When a surface Si atom (bonded to 3 Si, and to Al of the adsorbate; 0.1 Å below the adsorbate-free surface's top heavy atom; one of 2 alike) beside reacted AlEt3 (split into C4H10Al (on Si) and C2H5 (on Si)) on clean Si(100)-p(2×2) with buckled dimers (coverage 0.85 per nm²) is calculated with r2SCAN+rVV10 (remark: other products may be lower), the length of the shortest silicon–silicon bond is 2.37 Å, the longest Si–Si bond is 2.40 Å and the substrate–adsorbate bond distance d(Si–Al) is 2.58 Å. When a surface Si atom (bonded to 2 Si and 4 Ti, and to C of the adsorbate; level with the adsorbate-free surface's top heavy atom) beside reacted hexafluorobutadiene (split into C4F3 (on Si and Ti) and 3 × F (on Ti)) on bare, unpassivated (001) surface of the C54 polymorph of TiSi2 (coverage 0.64 per nm²) is calculated with r2SCAN+rVV10 (remark: the thin slab distorts; the surface is metastable, as it has a lower form; other products may be lower), the length of the shortest silicon–silicon bond is 2.54 Å, the longest Si–Si bond is 2.58 Å, the shortest Si–Ti bond is 2.57 Å, the distance from Si to its farthest bonded Ti neighbor is 2.97 Å and the substrate–adsorbate bond distance d(Si–C) is 1.89 Å.